Computed values

amorphous In-Zn oxide (In:Zn = 1:3), Zn atom (bonded to 5 O; 3.41 Å from the defect) at an O vacancy with one H 3.9 Å away (charge -1; as H on metal; the missing O was bonded to 1 In and 3 Zn; the metals nearest to the vacant site are Zn at 1.5 Å, Zn at 1.7 Å, Zn at 1.8 Å, Zn at 2.6 Å and Zn at 2.9 Å); HSE06 on r2SCAN geometries (remark: such values missed their lab check; a learned potential made the glass; metals trap two of the electrons, and in HSE06 such forms are almost never as stable as charge +1); ⁶⁷Zn quadrupole coupling constant (C_Q): 10.2 MHz